Calculations on a Ga atom (bonded to 4 O at 1.83 to 1.88 Å) (the lower in coupling of 2 such) in a-InGaZnO$_{4}$ cooled at a rate of 3 × 10¹² K/s (defect-free, quenched sample 8) with r2SCAN (remark: such values missed their lab check; a learned potential made the glass) yield a C_Q (e²qQ/h) of ⁷¹Ga of -15.5 MHz and an asymmetry η$_{Q}$ of the quadrupole coupling tensor of 0.87.